First-principles data

crystal; space group; case; functional; remark; result
alpha-WB; I41/amd; (001) surface; DFT (r2SCAN); -; E_vac − EF 4.56 eV
Mg7Au2In; P4/mmm; -; r²SCAN+rVV10; -; compression modulus 51 GPa
Mg2CoNb2O8; C2/c; -; r²SCAN+U; -; "ρ 4.86 g/cm³; ΔE vs. competing phases 15 meV/atom"
SrCaTi2Ge2O10; P21; -; phonons at Γ and the response to a field (r²SCAN); -; "static dielectric constant εs (AMSET input) 28.4; effective POP energy 74 meV"
HfPt4Zn3; Pmma; -; DFT (r2SCAN); -; compression modulus 195 GPa
CuB4O7; Cmcm; -; Boltzmann equation in r²SCAN+U; without scattering by spins; "κL,max/κL,min (r2SCAN+U, 300 K) 1.49; r2SCAN+U phonon thermal conductivity at room temperature in the direction of poorest heat conduction 22.8 W/m·K; Tr(κph)/3 at room temperature from the phonon Boltzmann equation at the r2SCAN+U level 28.10 W/m·K"
Ca2HfO4; Pbam; temperature: 300, mass of: Hf, mass: 134.9; Boltzmann equation in r²SCAN, with Hf's mass set to 134.9; -; "coherence fraction κC/(κP + κC) at room temperature from r2SCAN BTE calculations with one element's mass modified 4.24 %; four-phonon scattering fraction for heat-carrying modes at room temperature from the Boltzmann transport equation with r2SCAN and an altered atomic mass for one element 5.6 %; Λ50 at room temperature (phonon BTE, r2SCAN, mass of one element changed) 25.5 nm; a-axis lattice thermal conductivity κ_lat at room temperature with mass substitution on one element (r2SCAN, phonon BTE) 6.92 W/m·K; b-axis lattice thermal conductivity at room temperature (BTE, r2SCAN) with the atomic mass of one element changed 6.50 W/m·K; r²SCAN Boltzmann transport lattice thermal conductivity κ_lat along c at room temperature with an artificial mass for one element 14.71 W/m·K"
Mg2PN3; Cmc21; -; hybrid DFT (HSE06); -; enthalpy of formation -1.02 eV atom⁻¹